Computed values

(111) face of bare gold, ordered monolayer of the thiol C12H26S (R-SH → RS* + ½ H2, R = dodecyl), packing density 5.49 molecules/nm², 2 per supercell; rev-vdW-DF2 (remark: not checked against measurements; without the herringbone reconstruction); bare-surface work function Φ_0: 5.47 eV
Hf0.5Zr0.5O2 (T phase, P42/nmc symmetry), epitaxially strained to the (101) plane of the polar phase at -3% biaxial strain, in its own lowest-energy orientation, single Hf16Zr16O64 SQS; LDA (remark: the same calculation in r2SCAN+rVV10 missed its lab check; functionals disagree widely); average clamped static dielectric constant: 34.1; static permittivity normal to the film at fixed strain, with its fourfold axis at about 45° to the film's normal: 37.9; minimum principal value of the static relative permittivity tensor at fixed strain: 18.3; intermediate principal component of the static permittivity tensor (clamped): 35.5; maximum principal value of the clamped static dielectric tensor (constant strain): 48.6
Cl in place of one Si atom 3.3 Å below the Ni/Si-terminated NiSi(010) surface, axes b < a < c; r²SCAN+rVV10 on rescaled rev-vdW-DF2 geometries (remark: the same calculation in rev-vdW-DF2 missed its lab check on pure metals); formation energy of substitutional Cl on the Si site relative to HCl(g) − 1/2 H2(g) and Si(s): 3.25 eV; E_segr from a like site at 5.0 Å depth to this site (negative if exothermic): 0.01 eV
monoclinic hafnium(IV) oxide [P2_1/c, #14], Br_{O} center, charge +1, on the O site with 3 Hf at 2.04 to 2.14 Å, atom: O with 4 Hf at 2.02 to 2.27 Å, 4.4 Å from the defect; HSE06 ΔSCF on r²SCAN geometries (remark: such values missed their lab check); O 1s BE shift referenced to the same crystallographic site in the pristine host: 0.67 eV; O 1s BE shift referenced to the mean over O sites in the pristine host: 0.93 eV
Si0.5Ge0.5(100)-2×1 with 1 ML of H (one on every dimer atom), adsorbed product of the step Si-H* + Zr(NMe2)4 → Si-Zr(NMe2)3* + HNMe2, adsorption density 0.82 nm⁻²; r²SCAN on r²SCAN+rVV10 geometries (remark: one random arrangement of the alloy; the product may have lower forms); E_vac(with adsorbate) − E_vac(without adsorbate): -0.94 eV
near-interface N_O in an a-Al2O3/a-InGaZnO4 stack, 2.5 Å into the a-InGaZnO4 from interface 1; HSE06 (remark: one site in one model; a metastable level; the glass itself may hold the carrier; this method missed its lab check); 0/-1 CTL referenced to the VBM of amorphous InGaZnO4: 1.67 eV
amorphous In-Ga-Zn oxide (In:Ga:Zn = 2:2:1), metal with a share of the trapped electrons at interstitial H (charge -1; with two electrons trapped on metals); HSE06 on r²SCAN geometries (remark: such values missed their lab check, which had only other elements; a learned potential made the glass; some sites may ionize in a larger cell; some sites aren't minima in HSE06; some sites include a lasting rearrangement of the glass; most sites are probably less stable than at charge +1); ¹¹⁵In C_Q magnitude (mean of the 11 sites with 5 O neighbors): 235 MHz
Si(100)-(2×1):H with one H on each dimer atom, etch step F2(g) → F (on a further Si and a further Si) + F (on a further Si), with the surface's Si-Si parted (the first reaction of F2 near the Si-Ge back bond of (*Ge)2(*SiH)SiH; Ge in place of two of the site's Si neighbours), periodic surface cell, 1.18 nm² in area; HSE06-D3(BJ)//r²SCAN+rVV10 (remark: not checked against measurements); reaction energy ΔE_r from the isolated reactants to the product: -5.39 eV
reaction iPr-amd* + O* → CH3CH(CH3)NC(CH3)NC(CH3)CH3* + OH* on Cu(111), iPr-amd: N,N'-diisopropylacetamidinate; harmonic transition-state theory on r²SCAN+rVV10//rev-vdW-DF2 (remark: the same calculation in rev-vdW-DF2 missed its lab check on barriers); log10 of the forward rate constant in site⁻¹ s⁻¹ at 200 °C and unit coverages: 3.6; log10 of the forward rate constant in site⁻¹ s⁻¹ at 300 °C and unit coverages: 5.2; log10 of the forward rate constant in site⁻¹ s⁻¹ at 400 °C and unit coverages: 6.4; log10 of the reverse reaction rate per site in s⁻¹ at unit coverages and 300 °C: 4.6
gas-phase dissociative ionization e⁻ + SiMe2(NHtBu) → SiMe(NHtBu) + CH3⁺ + 2 e⁻; ωB97M-V//ωB97X-D3(BJ) (remark: not checked against measurements); 0 K thermochemical threshold energy: 11.65 eV
LaOsGe3 [I4mm], r2SCAN structure; PBEsol + Boltzmann transport with a constant mean free path (remark: not checked against measurements); three-axis-averaged transverse orbital Δρ/ρ(0) at Bℓ = 100 T nm (ℓ the mean free path): 0.57 %; three-axis-averaged transverse orbital Δρ/ρ(0) at Bℓ = 1000 T nm (ℓ the mean free path): 26 %; longitudinal Lorentz-force magnetoresistance Δρ/ρ_0 (three-axis mean, B × mean free path = 100 T nm): 0.19 %; longitudinal Lorentz-force magnetoresistance Δρ/ρ_0 (three-axis mean, B × mean free path = 1000 T nm): 7.8 %
gaseous InHMe⁻, singlet, anion of: hydrido(methyl)indium; ωB97X-D3(BJ); Hirshfeld charge q(In): -0.28 e; Hirshfeld charge of the lone H atom attached to the central In atom: -0.29 e; Hirshfeld charge on the CH₃ ligand: -0.43 e